[rev-vdW-DF2] α-cristobalite SiO2(101) with 4.9 single silanols per nm², band of the Si-O stretch of OH bonded to Si (mixed with the bend of OH bonded to Si; motion of the slab's own bonds; the lower in wavenumber of 2 such; 2 modes per cell) at the reacting site before the step B-O-H* + HfCl4 → B-O-HfCl3* + HCl (earlier: BCl3 binds at O-H and loses Cl as HCl, then H2O replaces the grafted group's Cl with OH, releasing HCl (twice)), 1.6 nm² cell (remark: such values missed their lab check in r2SCAN+rVV10): harmonic wavenumber (intensity-weighted mean) = 883 cm-1
[rev-vdW-DF2] clean p(2×2)-reconstructed Ge(100) surface with asymmetric dimers, band of the scissor of CH2 bonded to C and N (mixed with the antisymmetric deformation of CH3 bonded to N; antisymmetric deformation of CH3 bonded to C; 4 modes per cell) at the reacting site after the step Hf(NEtMe)4 → Hf(NEtMe)3* + NEtMe*, 1.3 nm² cell (remark: the product may have lower forms): harmonic wavenumber (intensity-weighted mean) = 1431 cm-1
[rev-vdW-DF2] Ru(0001), with a quarter layer of O in hcp hollows (2×2), band of the in-plane vibration of H bonded to three Ru (the lower in wavenumber of 2 such; one mode per cell) at the reacting site after the step Pt(MeCp)Me3 → C9H15Pt* + H* (Pt(MeCp)Me3 dissociates at a C-H bond of the ring's methyl), 1.0 nm² cell (remark: such values missed their lab check in r2SCAN+rVV10; the product may have lower forms): harmonic wavenumber = 701 cm-1
[RPBE at r2SCAN's lattice] diamond cubic Si (space group Fd-3m), S on Si's site next to interstitial F, charge 0, C1 but nearly Cs symmetry, local vibrational mode: the only one, mainly a stretch of Si-F: harmonic wavenumber (64-site cell, one k-point) = 757 cm-1
[r2SCAN+rVV10] uncovered (110) face of molybdenum, band of the antisymmetric deformation of CH3 bonded to N (2 modes per cell) at the reacting site after the step NMe2* → MeN=CH2* + H* (earlier: NMe2 is adsorbed alone), 1.1 nm² cell (remark: such values missed their lab check in r2SCAN+rVV10; the product may have lower forms): harmonic wavenumber (intensity-weighted mean) = 1466 cm-1, harmonic wavenumber with D in place of H = 1057 cm-1
[rev-vdW-DF2] a-InGaZnO4 (6.9 OH/nm²), band of the bend of OH bonded to Ga and In (mixed with the Si-O stretch of O bonded to Ga and Si; the higher in wavenumber of 2 such; one mode per cell) at the reacting site after the step O-SiH2(NHtBu)* + H2O → O-SiH2(OH)* + tBuNH2 (earlier: SiH2(NHtBu)2 binds at O-H and loses NHtBu as tBuNH2), 1.2 nm² cell (remark: such values missed their lab check in r2SCAN+rVV10; one small patch, and a learned potential made the glass; the product may have lower forms): harmonic wavenumber = 959 cm-1
[HSE06 at r2SCAN's lattice] HfO2 (space group Pca21), C on O's site next to Si on Hf's site, charge -2, at a 4-fold site of O, C1 symmetry, local vibrational mode: the highest of 2, mainly a stretch of Si-C (remark: its lab check passed, but had no case like this): harmonic wavenumber = 858 cm-1
[rev-vdW-DF2] β-Si3N4(10-10) surface terminated with 4.5 NH2 and 4.5 NH per nm², band of the antisymmetric N-H stretch of weakly hydrogen-bonded NH2 bonded to Si (one mode per cell) at the reacting site after the step N-H* + Hf(NMe2)4 → N-Hf(NMe2)3* + HNMe2, 1.3 nm² cell (remark: such values missed their lab check in r2SCAN+rVV10; the product may have lower forms): harmonic wavenumber = 3410 cm-1
[DFT-r2SCAN] alpha-quartz GeO2 (space group P3121), Hf on Ge's site next to interstitial H, charge +1, C1 symmetry, local vibrational mode: the highest of 3, mainly a stretch of O-H (remark: rough, as the stretch pulls hard on its neighbours): harmonic wavenumber = 2856 cm-1, harmonic wavenumber (D in place of the defect's H) = 2088 cm-1, harmonic wavenumber (¹⁸O in place of ¹⁶O at an O 1.01 Å from the defect's H) = 2846 cm-1
[HSE06 at r2SCAN's lattice] α-GaN, B–Be defect pair (B_Ga–Be_i), charge 0, C1 but nearly Cs symmetry, local vibrational mode: the highest of 13, mainly a stretch of N-B: harmonic wavenumber = 1211 cm-1
[rev-vdW-DF2] uncovered (111) face of iridium, band of the bend of SiH bonded to Cl and two Ir (the higher in wavenumber of 2 such; one mode per cell) at the reacting site before the step SiH2Cl* → SiH2* + Cl* (earlier: SiH2Cl2 dissociates at its bond to Cl), 1.0 nm² cell (remark: such values missed their lab check in r2SCAN+rVV10; one H had left the Si atom beforehand, which the equation doesn't show): harmonic wavenumber = 726 cm-1
[RPBE at r2SCAN's lattice] wurtzite ZnO, Ag–Al defect pair (AgZn–AlZn), charge 0, C1 symmetry, local vibrational mode: the 2nd highest of 8 (remark: its lab check passed, but had no case like this): harmonic wavenumber = 695 cm-1